[r²SCAN] TiSi2 (space group Fddd, orthorhombic), Ni-for-Ti substitution (Ni_Ti): QTAIM atomic charge q(Ni) = -0.16 e, local magnetic moment on Ni = 0.0 μB, V_rel = -5.2 Å^3, d_min(Ni-Si) = 2.50 Å, d_min(Ni-Ti) = 3.21 Å
[RPBE] Si (space group Fd-3m, cubic), ordered alloy with Zn on 1 of 16 Si sites, neutral Si15Zn supercell, space group F-43m, uniaxial tension along [111], all other stress components relaxed: true stress at 15% elongation = 15.6 GPa, true stress at 17.5% elongation = 16.4 GPa, true stress at 18.6% elongation = 16.4 GPa, true stress at 20% elongation = 16.3 GPa, true stress at 22.5% elongation = 15.5 GPa